Computed values

Within WC, Ni3Cu4 [I4/mmm] is found to have a magnetic moment of 0.1 μB per atom. Within HSE06, Hf2VN3 [P2/m] is found to have a magnetic moment of 0.4 μB per atom. Within RPBE, MnCoPd3Fe3 [Pmm2] is found to have a magnetic moment of 1.9 μB per atom. Within r2SCAN, IrCoAl2 [P4/mmm] is found to have a magnetic moment of 0.1 μB per atom. AgVTe2 [R-3m] was studied in LDA (remark: not the ground state), where its magnetic moment equals 0.5 μB per atom. Within PBEsol, IrMn [P4/mmm] (-1.5% uniaxial strain along [110]) (remark: doubtful) is found to have a magnetic moment of 0.5 μB per atom. Re2S3Te [P3m1] (on the lattice of W2S3Te) was studied in rSCAN, where its magnetic moment equals 0.1 μB per atom. RuCoPtAg [Pmmm] (at 1.5 GPa) was studied in PBEsol, where its magnetic moment equals 0.8 μB per atom. Pd2Mn3O8 [R-3m] was studied in PBE+U, where its magnetic moment equals 0.0 μB per atom. MnCoNi2 [Pmmm] (+0.5% uniaxial strain along [001]) was studied in PBEsol, where its magnetic moment equals 0.0 μB per atom. Within PBE, VSiC2 [P3m1] (on the lattice of NbSiC2) is found to have a magnetic moment of 0.2 μB per atom. Co2NiCu [I4/mmm] was studied in PBEsol, where its magnetic moment equals 1.0 μB per atom. Within LDA, TiCrN2 [P4/mmm] (+2.4% biaxial strain in the (110) plane, other dimensions held) is found to have a magnetic moment of 0.6 μB per atom. Ti2AlSe4 [Fd-3m] (at 9 GPa) was studied in SCAN (remark: doubtful), where its magnetic moment equals 0.4 μB per atom. Within HSE03, VF2 [P42/mnm] (-1% biaxial strain in the (001) plane) is found to have a magnetic moment of 1.0 μB per atom. Ba2RuSnO6 [P4/mmm] was studied in r2SCAN, where its magnetic moment equals 0.2 μB per atom.